DFT results

MgCd3S4 (P-4m2) by DFT-PBEsol (remark: without LO-TO splitting) -> ω_max(Γ) 354 cm⁻¹
Hf1 La1 Nb1 O6 (P-31c), -0.5% (0001) biaxial strain by DFT-r2SCAN -> energy difference ΔE with respect to the unstrained lattice 0.671 meV atom⁻¹, average in-plane stress (σxx + σyy)/2 (tensile > 0) -1.506 GPa
Cd1 Hg2 Te3 (Cmc21) by SevenNet-l3i5 (machine-learned potential) -> polycrystalline shear wave velocity 1.302 km s⁻¹, Debye temperature derived from elastic moduli 130.9 K
Nb1 Sb1 Ti2 (P4/mmm) by MACE-MPA-0 (machine-learned potential) -> E_f -0.33 eV/atom
Ir1 Nb5 (Cmmm) by optB88-vdW -> mean density of states in a window of roughly ±0.2 eV centred on EF 0.623 states/eV per atom
Pt1 Si1 Y2 (Amm2) by PET-OMAD-S (machine-learned potential) -> volume per atom 21.7 Å³/atom
Co1 Cu1 Ga1 Zn1 (F-43m) by HSE03 -> mean density of states in a window of roughly ±0.2 eV centred on EF 0.205 states/eV per atom, spin polarization near the Fermi level -12.48 %, largest on-site spin moment 1.847 μ_B
Cl6 Hf1 Rb2 (P-3m1), cell parameters taken from Rb2TiCl6 by evGW0@r2SCAN -> theoretical direct gap Eg,dir 7.266 eV
C2 Na1 Pt1 Rb1 (P3m1) by evGW0@r2SCAN -> theoretical direct gap Eg,dir 1.136 eV
C3 In2 N6 (R32) by r2SCAN+SOC -> E_f 0.00 eV/atom
As1 Bi1 K2 Mg2 (P4mm) by DFT-r2SCAN -> E_f -0.72 eV/atom
Be1 Mg1 Se4 Zn2 (P3m1) by DFT-PBEsol (remark: without LO-TO splitting) -> ω_max(Γ) 512 cm⁻¹
Ba2 Cu1 O3 (Immm), +0.75% (001) biaxial strain by DFT-r2SCAN -> mean density of states in a window of roughly ±0.2 eV centred on EF 0.114 states/eV per atom, energy difference ΔE with respect to the unstrained lattice 0.903 meV atom⁻¹, average in-plane stress (σxx + σyy)/2 (tensile > 0) 1.111 GPa
Ag2Ga2TeSe3 (C2) by PET-OMAD-S+D3(BJ) (machine-learned potential) -> E_f -0.28 eV/atom
Cu1 P1 Y1 (P-62m) by MS-PBEl -> mean density of states in a window of roughly ±0.2 eV centred on EF 0.792 states/eV per atom
MgAsSe3 (R-3) by rVV10 -> elastic stiffness coefficient c44 8.86 GPa, max. Γ phonon freq. (computed cell) 277.3 cm⁻¹, Poisson's ratio from the Hill-averaged bulk and shear moduli 0.263